First-principles data

When an O atom (bonded to 3 In; to 3 In and 1 Zn without the defect; 2.70 Å from the defect) at an O vacancy holding two H (charge +2; as one H on metal and a hydroxyl; the missing O was bonded to 4 In; nearest metals In at 2.1 Å, In at 2.3 Å, In at 2.3 Å, In at 2.6 Å and Ga at 3.5 Å) in amorphous indium gallium zinc oxide with an atomic ratio of In:Ga:Zn = 3:1:2 is calculated with LAK on r2SCAN geometries (remark: such values missed their lab check; a learned potential made the glass), the quadrupole coupling C_Q of ¹⁷O is 3.55 MHz.

When a-In-Ga-Zn-O (In:Ga:Zn = 1:4:1) containing an H_i defect (realization no. 5 of the 174-atom cell) is calculated with HSE06 + transition-state theory with r2SCAN prefactors (remark: a learned potential made the glass; the activation energy is too high, to judge by measurements), the log10 of the defect's diffusivity in cm²/s (charge +1, at 100 °C) is -20.2, the log10 of the defect's diffusivity in cm²/s (charge +1, at 200 °C) is -16.1, the log10 of the defect's diffusivity in cm²/s (charge +1, at 300 °C) is -13.5 and the log10 of the defect's diffusivity in cm²/s (charge +1, at 400 °C) is -11.6.

When the 6-cation-layer rutile (P42/mnm) TiO$_{2}$(110) slab in vacuum (2×1 supercell, non-passivated, 1 Be_Ti and 1 V_O in each 38 Å² cell, dopants placed in the outermost cation layer) is calculated with r2SCAN+rVV10 (remark: not checked against measurements), the mean effective coordination number of Be is 3.7, the mean bond length of Be is 1.629 Å, the mean Bader charge of Be is 1.74 e, the shortest distance from Be to O vacancy is 2.90 Å and the mean change in the bond vectors far from the dopants is 0.01 Å.

When the aqueous cleavage of the Si-N bond of SiCl(OH)2-NHSiH3 (a cluster model of nitride with leftover Cl) by two HF (reactants plus 3 explicit H2O, preformed etchant complex conc. 1 M, associative mechanism) is calculated with ωB97M-V/SMD//B3LYP-D4 (remark: this method missed its lab check; ωB97M-V's Si-N barriers are far below those from measured etch rates), the Gibbs energy barrier at 25 °C (largest rise from the reactants or any minimum reached first) is 48.2 kJ/mol and the log10 of the Eyring rate per bond in s⁻¹ (25 °C, 1 mol/L of preassociated etchant) is 4.4.

When an In atom (bonded to 6 O at 2.07 to 2.27 Å) in non-crystalline InGaZnO$_{4}$ formed by cooling at 3 kelvin per picosecond (pristine, quenched model 6) is calculated with r2SCAN with semicore states (remark: such values missed their lab check, which had only other elements; a learned potential made the glass; the sign means little, as η is near 1), the quadrupole coupling C_Q of ¹¹⁵In is -104 MHz.

When the gas-phase dissociative electron attachment e⁻ + Ge(MeCp)2 → Ge(MeCp) + MeCp⁻ is calculated with ωB97M-V//ωB97X-D3(BJ) (remark: not checked against measurements), the thermochemical threshold energy at 0 K is 1.10 eV.

We ran r2SCAN with half a core hole on an O atom (neighbours In at 2.19 Å (which has 5 O), In at 2.21 Å (5 O), In at 2.23 Å (6 O), In at 2.34 Å (5 O)) in indium zinc oxide (amorphous, 5 In per 1 Zn) (defect-free quenched configuration #4, spectral broadening 1 eV, measured ZnO peak used as the energy calibration standard) (remark: not checked against measurements; a learned potential made the glass) and found that its peak cross-section of the O K-edge absorption (1st of 3 peaks) is 1.20 Mb, its peak cross-section of the O K-edge absorption (2nd of 3 peaks) is 1.00 Mb and its peak cross-section of the O K-edge absorption (3rd of 3 peaks) is 0.70 Mb.

We ran DFT-r2SCAN on the O-Be pair (O$_\text{i}$–Be$_\text{Si}$) in 4H-silicon carbide (4H, q = 0, Si site (4 × C at 1.89–1.90 Å)) and found that its Bader charge of Si (mean over 2 atoms 3.2 Å from the defect's centre) is 2.75 e, its Bader charge of Si (one atom 3.3 Å from the defect's centre) is 2.75 e and its Bader charge of C (one atom 3.5 Å from the defect's centre) is -2.73 e.

When a C atom (bonded to 1 H at 1.09 Å, 1 C at 1.70 Å and 2 Si at 1.85 Å; 4.1 Å from the defect's centre; 0.1 Å into the amorphous SiO2 from the interface at the Si face (0001) of 4H-SiC) at an O vacancy with added 2 H (charge +2; 1.3 Å into the amorphous SiO2 from the interface at the Si face (0001) of 4H-SiC) in a stack of SiO$_{2}$/4H-SiC structure (polar faces) after nitridation is calculated with r2SCAN ΔSCF on HSE06 geometries (remark: atoms' shifts narrowly missed their lab check; one small model of the interface), the core-level C 1s binding-energy shift (relative to the same atom without the defect) is 2.24 eV.

We ran ωB97M-V//ωB97X-D3(BJ) on the gas-phase conversion of WO(CH$_{3}$O)F$_{3}$ to WO(CH$_{3}$O)$_{2}$F$_{2}$ via protonolysis by CH$_{3}$OH with release of HF and found that its Eckart tunneling factor at the highest transition state (100 °C) is 1, its Eckart tunneling factor at the highest transition state (200 °C) is 1, its Eckart tunneling factor at the highest transition state (300 °C) is 1 and its Eckart tunneling factor at the highest transition state (400 °C) is 1.

We ran r2SCAN on r2SCAN+rVV10 geometries on an F atom (bonded to S; one of 2 alike) of intact adsorbed SF4 on Ru(0001)-p(2×2)-O (θ = 1/4, hcp sites) (surface coverage 0.99 nm⁻²) (remark: at best metastable, as a reacted form is lower; a bond of the surface opens) and found that its Bader charge of F (ground state) is -0.64 e, its Bader charge of F (with the core hole, counting its charge) is 0.02 e and its adsorbate's gain of Bader electrons with the core hole (which overstates the charge transfer) is 0.71.

When the N-N pair (N$_\text{O}$–N$_\text{O}$) in magnesium oxide (charge +1, spin 1/2, about D2h symmetry, nucleus: Mg with 5 O at 2.07 to 2.12 Å and 1 N at 2.25 Å, 2.25 Å from the atom with the most spin, mean of 4 alike) is calculated with DFT-HSE06 (remark: this charge is never the stable one; the isotropic part lacks core polarization), the isotropic ²⁵Mg hyperfine coupling a is -8.07 MHz and the axial ²⁵Mg hyperfine coupling b (A∥ = a + 2b) is -1.14 MHz.

We ran rev-vdW-DF2 on Al(CH$_{3}$)$_{2}$ on the Al-terminated (110) surface of Al$_{3}$Ta precovered with 5.7 I/nm² (in-plane cell area 1.4 nm²) (remark: this method missed its lab check on clean surfaces; an adsorbed state may be short-lived) and found that its formation energy (against Al(s), CH4(g) and H2(g)) is 0.33 eV.

When the reaction W-O + HCl → W-Cl + H-O of one molecule with one W-O bond in WO$_{3}$ (amorphous) (representative 1.69 Å W–O bond, attacked W with 5 O neighbours, leaving O with 1 W neighbours) is calculated with r2SCAN+rVV10 (remark: a learned potential made the glass; its cells are open ones, with large voids; the attacked bond doesn't fully break), the zero-point correction to the transition-state energy (relative to the free gas and the empty glass) is -0.01 eV and the zero-point correction to the reaction energy (from the free gas and the empty glass) is 0.15 eV.

We ran DFT-HSE06 on an O vacancy with added 2 H near the interface of SiO2 on Si(001) (model 2) (within non-crystalline SiO$_{2}$, 0.2 Å from interface no. 1) (remark: one site in one model) and found that its net spin moment (charge state 0) is 0.00 μB.

We ran RPBE//r2SCAN+rVV10 on the reaction SiH2* → SiH* + H* (further dissociation; following SiH4 → SiH3* + H* and then SiH3* → SiH2* + H*; the grafted Si is bonded to three Co of the surface) on bare Co(0001) surface (A = 0.84 nm² per surface cell) (remark: not checked against measurements) and found that its reaction energy is -0.17 eV.

When the transition state of the gas-phase reaction Ru(C2H5)Cp(CO)2 + Si(O)(OSiH3)2 → Ru(OSi(OSiH3)2(CH2CH3))Cp(CO)2 (singlet path, step 1 of 2; second reactant: a molecular model of a silanone, which is an Si=O; surface modeled: silica) is calculated with ωB97X-D3(BJ), the Ru-C distance (bond that the reaction breaks) is 2.20 Å, the Ru-C Mayer bond order (bond that the reaction breaks) is 0.69, the Ru-O distance (bond that the reaction forms) is 3.23 Å, the Ru-O Mayer bond order (bond that the reaction forms) is 0.04, the Si-C distance (bond that the reaction forms) is 2.31 Å and the Si-C Mayer bond order (bond that the reaction forms) is 0.30.

When a shorted Al$_{0.86}$Sc$_{0.14}$N thin-film capacitor (wurtzite structure, (0001) orientation) with WN(0001) electrodes terminated by tungsten (film thickness: 8 cation planes, alloy order: zigzag minority-cation chains, electrodes: NiAs-type WN strained to the film, interfaces: abrupt, single domain) is calculated with RPBE on r2SCAN+rVV10 geometries (remark: the same calculation in HSE06 missed its lab check), the electron barrier (interface that the polarization points away from) is 1.18 eV, the electron barrier (interface that the polarization points toward) is 1.92 eV, the hole barrier (interface that the polarization points away from) is 2.37 eV and the hole barrier (interface that the polarization points toward) is 1.63 eV.

When the reaction O-H* + O-Ti(C5Me5)(OMe)2* → (O)2Ti(C5Me5)(OMe)* + MeOH (later ligand exchange; following O-H* + Ti(C5Me5)(OMe)3 → O-Ti(C5Me5)(OMe)2* + MeOH; the grafted Ti is bonded to one O of the surface) on a-SiO$_{2}$ slab with a surface OH concentration of 4.1 per nm² (in-plane supercell area of 1.45 nm²) is calculated with rev-vdW-DF2//r2SCAN+rVV10 (remark: not checked against measurements; one patch of a glass that a learned potential made), the reaction energy (to the separated products, at the best site found) is 0.93 eV.

We ran DD-PBE0 on HSE06 geometries on In on Ge's site next to a vacancy of Ge in diamond-cubic Ge in Fd-3m (at the measured lattice, charge 0, spin 1/2, about C2h symmetry, nucleus: Ge with 4 Ge at 2.45 to 2.49 Å, 2.49 Å from the atom with the most spin, mean of 2 alike) (remark: probably depends on the cell's size; sensitive to the k-mesh; rough, as it's sensitive to the k-mesh; the isotropic part lacks core polarization) and found that its isotropic ⁷³Ge hyperfine coupling a is -6.96 MHz and its axial ⁷³Ge hyperfine coupling b (A∥ = a + 2b) is -0.17 MHz.

We ran DFT-HSE06 on Al-site Ta (Ta$_\text{Al}$) in aluminum nitride (charge 0, spin 1, about C3v symmetry, nucleus: Al with 4 N at 1.87 to 1.91 Å, 3.31 Å from the atom with the most spin, mean of 3 alike) (remark: the sign means little, as η is near 1) and found that its quadrupole coupling eQVzz/h of ²⁷Al is 2.71 MHz and its field-gradient asymmetry η is 0.91.

When the breaking of the Si-N bond of the SiN_x model cluster Si(OH)$_{2}$F-NHSiH$_{3}$ by the H$_{3}$PO$_{4}$/H$_{3}$O⁺ pair in water (reactants plus 3 explicit H2O, preformed etchant complex conc. 1 M, associative mechanism) is calculated with LC-ωPBE-D3(BJ)/SMD//B3LYP-D4 (remark: this method missed its lab check; the change with temperature is unreliable; ωB97M-V's Si-N barriers are far below those from measured etch rates), the log10 of the Eyring rate per bond in s⁻¹ (80 °C, 1 mol/L of preassociated etchant) is 7.2 and the log10 of the Eyring rate per bond in s⁻¹ (160 °C, 1 mol/L of preassociated etchant) is 6.3.

We ran RPBE ΔSCF on r2SCAN+rVV10 geometries on an I atom (bonded to Si, and to Al of the surface; one of 2 alike) of intact adsorbed SiH2I2 on pristine Al(111) (surface coverage 0.91 nm⁻²) (remark: not checked against measurements) and found that its core-level I 3d5/2 binding-energy shift (relative to I bonded to Si in gaseous SiH2I2, after adding the adsorbate-free surface's work function) is -3.14 eV.

When the reaction P-O + CH3OH → P-OCH3 + H-O of one molecule with one P-O bond in P2O5-SiO2 glass with an atomic ratio Si:P of 8:1 (model composition Si$_{32}$P$_{4}$O$_{74}$) (average of 3 typical bonds) is calculated with r2SCAN on r2SCAN+rVV10 geometries (remark: the same calculation in r2SCAN+rVV10 missed its lab check on reaction energies; the glass is a bond-switching model; at some sites the search may have missed a lower form), the reaction energy (from the free gas and the empty glass, negative if favourable) is 0.71 eV.

We ran r2SCAN ΔSCF on r2SCAN+rVV10 geometries on an S atom (in SH; bonded to H, and to Ti of the surface; accepting an H bond from O) of the adsorbed product of the step OH* + H2S → SH* + H2O on OH-terminated anatase TiO$_{2}$(001) (4.7 terminal OH nm⁻²) (surface coverage 0.78 nm⁻²) (remark: its lab check passed, but had no case like this; the real surface's full reconstruction is left out; the product may have lower forms) and found that its core-level S 2p3/2 binding energy (from the vacuum level of the adsorbate-free surface, calibrated to one measured line) is 167.43 eV.

When a surface Hf atom (bonded to 6 O and H; 1.4 Å below the adsorbate-free surface's top heavy atom; one of 3 alike) beside intact adsorbed Si2H6 on bare (-111) surface of monoclinic HfO$_{2}$ (surface coverage 0.76 nm⁻²) is calculated with PBEsol ΔSCF on r2SCAN+rVV10 geometries (remark: its lab check passed, but had no case like this; at best metastable, as a reacted form is lower; less sure for a transition metal in a compound), the core-level Hf 4f7/2 binding-energy shift (relative to the substrate's own line) is -0.01 eV.

We ran HSE06 ΔSCF on r2SCAN geometries on the Si-Mg pair (Si$_\text{B}$–Mg$_\text{B}$) in h-boron nitride in P6$_{3}$/mmc (at the measured lattice, charge 0, atom: Mg with 4 N at 1.89 to 2.30 Å, part of the defect) (remark: such values missed their lab check, which had only other elements; the frozen core may make Mg's shifts 10 to 20% too large) and found that its core-level Mg 2p binding-energy shift (relative to Mg on B's site at charge -1) is 1.47 eV.

When the Sc-Al pair (Sc$_\text{Hf}$–Al$_\text{Hf}$) in HZO in Pc (polar orthorhombic phase, Hf and Zr in alternate (001) planes, charge -1, spin 1/2, about C1 symmetry, nucleus: Hf with 7 O at 2.03 to 2.31 Å, 4.81 Å from the atom with the most spin) is calculated with DD-PBE0 on HSE06 geometries (remark: this charge is never the stable one; the isotropic part lacks core polarization), the isotropic ¹⁷⁷Hf hyperfine coupling a is 2.76 MHz and the axial ¹⁷⁷Hf hyperfine coupling b (A∥ = a + 2b) is 0.50 MHz.

We ran r2SCAN on r2SCAN+rVV10 geometries on a Cl atom (bonded to Si of the surface) of the adsorbed product of the step SiCl3* → SiCl2* + Cl* (earlier: Si2Cl6 dissociates at its bond to SiCl3; SiCl3 = trichlorosilyl) on bare Si(100) in the p(2×2) buckled-dimer reconstruction (surface coverage 0.85 nm⁻²) (remark: the product may have lower forms) and found that its Bader charge of Cl (ground state) is -0.76 e, its Bader charge of Cl (with the core hole, counting its charge) is -0.03 e and its adsorbate's gain of Bader electrons with the core hole (which overstates the charge transfer) is 0.15.

When the first transition state in the aqueous cleavage of the Si-N bond of Si(OSiH3)(NH2)2-NHSiH3 (a cluster model of silicon oxynitride) by F⁻ with NH4⁺ (3 further explicit waters, etchant at 1 mol/L, its parts already together, associative path; at this point: Si-F forms) is calculated with B3LYP-D4/C-PCM, the Si-N distance (bond to the leaving group) is 1.719 Å, the magnitude of the imaginary frequency is 100 cm-1, the Si-F distance (forming bond) is 2.435 Å and the angle between the forming bond and the bond to the leaving group is 79 degrees.

When Ga-site Nb (Nb$_\text{Ga}$) in monoclinic gallium oxide (charge +1, spin 1/2, on the Ga site with 6 O at a mean 2.00 Å, about Cs symmetry, nucleus: Ga with 4 O at 1.82 to 1.90 Å, 3.38 Å from the atom with the most spin) is calculated with DD-PBE0 on HSE06 geometries, the quadrupole coupling eQVzz/h of ⁶⁹Ga is 21.4 MHz and the net spin on the atom (in its Voronoi cell) is 0.001 electrons.

When an F atom (bonded to Mo; one of 3 alike) of intact adsorbed MoF6 on pristine hexagonal La$_{2}$O$_{3}$(0001) (surface coverage 0.83 nm⁻²) is calculated with r2SCAN ΔSCF on r2SCAN+rVV10 geometries (remark: not checked against measurements; partly dissociated, with a bond stretched by over 18%; at best metastable, as a reacted form is lower; a bond of the surface opens; a little less sure, as it converged slowly), the core-level F 1s binding-energy shift (relative to F bonded to Mo in gaseous MoF6) is -3.75 eV and the final-state (screening) part of the F 1s shift (relative to F bonded to Mo in gaseous MoF6) is -1.29 eV.